First-principles data

At the rev-vdW-DF2 level, N atom adsorbed on the Ru(10-11) surface shows a total net Bader charge summed over the adsorbate atoms of -0.94 e, a work function change upon adsorption at one adsorbate per 0.93 nm² of 0.04 eV and a largest harmonic frequency of the adsorbed species of 419 cm-1.
At the rev-vdW-DF2 level, CCHCHCHC adsorbed on Al/Ni-terminated NiAl(110) shows a total net Bader charge summed over the adsorbate atoms of -1.92 e, a work function change upon adsorption at one adsorbate per 0.94 nm² of -0.54 eV and a largest harmonic frequency of the adsorbed species of 3075 cm-1.
According to r2SCAN+rVV10, TiI4 on clean Cu(111) (coverage 1.14 per nm², intact) has a q_ads (Bader, net) of -0.38 e, a change in work function on adsorption (ΔΦ) of -0.35 eV and an absolute net spin population of the adsorbate from Hirshfeld analysis of 1.36 μB.
At the rev-vdW-DF2 level, MoCpCl adsorbed on Mo(110) shows a total net Bader charge summed over the adsorbate atoms of -1.47 e, a work function change upon adsorption at one adsorbate per 1.12 nm² of -0.63 eV and a largest harmonic frequency of the adsorbed species of 3069 cm-1.
According to rev-vdW-DF2, Hf(HBr)NBr adsorbed on the Hf/N termination of HfN(100) (remark: the program warned about an electronic state) has a total net Bader charge summed over the adsorbate atoms of -0.81 e, a work function change upon adsorption at one adsorbate per 1.03 nm² of 1.00 eV and a largest harmonic frequency of the adsorbed species of 1100 cm-1.
According to r2SCAN+rVV10, OH on bare C54-phase TiSi2(001) (coverage 0.64 per nm², intact) (remark: the thin slab distorts; the surface is metastable, as it has a lower form) has a q_ads (Bader, net) of -0.60 e, a change in work function on adsorption (ΔΦ) of -0.05 eV and an absolute net spin population of the adsorbate from Hirshfeld analysis of 0.00 μB.
At the rev-vdW-DF2 level, Rh(CH2CHCH2)(CH2CHCH)* on Rh(211) shows a total net Bader charge summed over the adsorbate atoms of -0.36 e, a work function change upon adsorption at one adsorbate per 1.07 nm² of -0.80 eV and a largest harmonic frequency of the adsorbed species of 3098 cm-1.
At the r2SCAN+rVV10 level, SnCl4 on α-cristobalite SiO2(101) with 4.9 single silanols per nm² (coverage 0.61 per nm², intact) shows a q_ads (Bader, net) of -0.02 e and a VL shift upon adsorption of 0.44 eV.
According to r2SCAN+rVV10, Hf(OtBu)4 adsorbed on bare Cu2O(111) (coverage 0.81 per nm², intact) has a q_ads (Bader, net) of 0.00 e and a VL shift upon adsorption of -1.01 eV.
At the r2SCAN+rVV10 level, tricarbonyl(1,3-cyclohexadiene)ruthenium adsorbed on hydroxylated anatase TiO2(001), with 4.7 terminal OH per nm² (coverage 0.78 per nm², intact) (remark: the real surface's reconstruction is left out) shows a q_ads (Bader, net) of 0.00 e and a VL shift upon adsorption of -0.27 eV.
According to rev-vdW-DF2, SiH3SiHSiH3 adsorbate on the silicon-terminated (112) face of tetragonal-phase WSi2 has a total net Bader charge summed over the adsorbate atoms of 0.01 e, a work function change upon adsorption at one adsorbate per 1.24 nm² of -0.05 eV and a largest harmonic frequency of the adsorbed species of 2147 cm-1.
According to r2SCAN+rVV10, chlorotrimethylsilane on the clean Ta(110) surface (coverage 0.81 per nm², intact) (remark: at best metastable, as a reacted form is lower in r2SCAN+rVV10) has a q_ads (Bader, net) of -0.13 e and a change in work function on adsorption (ΔΦ) of -1.59 eV.